crystal, space group, case, functional, formation energy per atom [eV/atom]
trigonal TaNbIr₆, P3̄m1, periodic 2/2 multilayer, DFT (PBEsol), -0.66
orthorhombic BeCu₂SiS₄, Amm2, -, DFT (r2SCAN), -0.66